Simulation summary

At the BEEF-vdW level, Ca4O3S (space group I-42m) (at 12 GPa) shows a volume per atom of 15.9 Å³ per atom.

According to PBEsol on HSE06 bands with spin–orbit coupling, zinc-blende AlP (space group F-43m) (-2.4% biaxial strain in the (111) plane) has a directionally averaged electron mobility at room temperature of 564.1 cm²/Vs, a directionally averaged electron mobility in the plane of the applied strain at room temperature of 503.8 cm²/Vs, a mobility of electrons along the normal to the strained plane at room temperature of 684.7 cm²/Vs, an orientation-averaged mobility of holes at room temperature of 157.0 cm²/Vs, an average μh in the strain plane at room temperature of 207.2 cm²/Vs and a μh (300 K, perpendicular to the strained plane) of 56.40 cm²/Vs. In experiments on unstrained AlP (zincblende, F-43m), the electron mobility is 80 cm²/(V s) (300 K, high purity).

According to B1WC, Mg2Sn2Se3Te (space group Cm) (keeping the Mg2Pb2Se3Te lattice) has a calculated Eg (direct) of 1.312 eV.

According to r2SCAN meta-GGA, c-BP (applied [001]–[110] shear of +3%) has an E_strain of 6.511 meV per atom and a shear stress component of 5.977 GPa.